We ran rVV10 on a sheet of Sr2SnI6 (C2/m) (2 layers) and found that its calculated smallest direct gap is 2.541 eV.

When a 2D form of TaWReS6 (Cm, no. 8) (2-layer) is calculated with r2SCAN+D3(BJ) (remark: doubtful), the ionization energy is 5.5 eV.

When the (110) surface of SnGeO4 (I41md) (9.2 Å film) is calculated with optB88-vdW, the electron affinity is 6.9 eV.

When Pt2Pd4GeSi2 (P1, no. 1) is calculated with DFT (r2SCAN), the density of states within about 0.4 eV of the Fermi level is 0.208 states/eV per atom.

When a (101) slab of Ti5Sb3 (I4/mcm, no. 140) (9.6-Å-thick slab) is calculated with DFT (PBEsol), the density of states within about 0.2 eV of the Fermi level is 1.087 states/eV per atom.

We ran DFT (r2SCAN) on Al_Co in LaCo2 (Fd-3m, no. 227) (1-in-16 replacement) and found that its largest spin moment on one atom is 1.157 μB.

We ran DFT (PBEsol) on delafossite AgAlO2 (R-3m, no. 166) and found that its onset of strong absorption (10 per μm) is 2.852 eV, its reflectance at 589 nm is 21.67 %, its refractive index at 589 nm is 2.742, its extinction coefficient at 589 nm is 0.000, its refractive index at 193 nm is 0.910 and its extinction coefficient at 193 nm is 0.859.

When a (110) slab of V5Al4 (I4/mmm, no. 139) (12.2-Å-thick slab) is calculated with HISS (remark: doubtful: it includes the strain energy of another functional's geometry), the surface energy is 2.1 J/m2.

When Va_Au^0 in CrAu2 (I4/mmm, no. 139) (24-atom cell, Au-rich growth conditions) is calculated with DFT (PBEsol), the defect formation energy is 1.4 eV.

When a neutral Mg-on-Ba antisite in BaMgAu (P31m) (27-atom cell, from the pure elements) is calculated with DFT (PBEsol), the defect formation energy is 0.6 eV.

We ran DFT (PBEsol) on TiAu4 (I4/m, no. 87) and found that its calculated band gap is 0.0 eV.

We ran DFT (r2SCAN) on a neutral P vacancy (site 1 of 2) in Ga3NP2 (R3) (24-atom cell) and found that its mean outward shift of the defect site's first shell of neighbours is -0.264 Å and its largest shift of a host atom is 0.674 Å.